Calculated properties

Calculations on La4N3 (Pm-3m, cubic) with hybrid DFT (HSE06) yield a Poisson's ratio (Voigt–Reuss–Hill average) of 0.250, an aggregate compressional wave velocity VP of 5.329 km/s, a speed of sound (shear waves, polycrystal) of 3.078 km/s and a θD from the mean sound velocity of 369.9 K.

With DFT (r2SCAN), we obtain for AgAsO3 (C2/m, monoclinic) a unit cell dimension a of 4.998 Å, a length of lattice vector b of 8.442 Å, a c lattice constant of 6.242 Å, a mass per unit volume of 6.291 g/cm3, a mean nearest-neighbor separation of 1.933 Å and an angle between the a and c axes of the conventional cell of 112.3 °.

With optB88-vdW, we obtain for InGaAl2SbAs3 (Cm, monoclinic) (remark: doubtful: it includes the strain energy of another functional's geometry) a heat of formation of -0.09 eV/atom.

Calculations on CsCl3 (R-3m, rhombohedral) with RPA@r2SCAN yield a heat of formation of -1.20 eV/atom.

Calculations on BSi2P (I-42d, tetragonal) (at 8 GPa) with DFT (PBEsol) yield an atomic volume of 14.3 Å³ per atom.

Calculations on Mg2Pd3Sn (P-3m1, trigonal) with r2SCAN+SOC yield a heat of formation of -0.69 eV/atom.

Calculations on MgZn4S5 (I-4m2, tetragonal) with r2SCAN+rVV10 yield a harmonic average of the effective mass of holes over crystal directions of 0.487 m_0.

Calculations on Rh2Ni (Immm, orthorhombic) with DFT (PBEsol) (remark: without LO-TO splitting) yield a highest optical phonon frequency at Γ of 235 cm⁻¹.

With DFT (PBEsol), we obtain for CsRb2Ir3S6 (Cm, monoclinic) ((001) biaxial strain, ε∥ = +2%, ε⊥ = 0) a lowest zone-centre optic mode frequency (negative when imaginary) of 67.43 cm⁻¹.

Calculations on Ge5S2Se2Te (R3m, rhombohedral) with PET-OMat-S (machine-learned potential) yield a heat of formation of -0.18 eV/atom.

With hybrid DFT (HSE06), we obtain for Ba2RuRhGe2 (P-4m2, tetragonal) (remark: doubtful: it relaxed to a cell whose proportions differ from the given one's by over 8%) a density of states within about 0.2 eV of the Fermi energy of 0.700 states/eV per atom, a Hill-averaged shear modulus GH of 18.33 GPa, an aggregate Young's modulus Y (VRH) of 43.71 GPa, a C11 of 116.5 GPa, a C12 of 26.69 GPa and a C13 of 8.01 GPa.

With hybrid DFT (HSE06), we obtain for Ga4AsP3 (Amm2, orthorhombic) a mass per unit volume of 4.182 g/cm3, a mean nearest-neighbor separation of 2.370 Å, a unit cell dimension a of 3.905 Å, a length of lattice vector b of 9.487 Å, a c lattice constant of 9.576 Å and a mean separation ⟨d⟩ between arsenic and its 4 closest neighbors of 2.438 Å.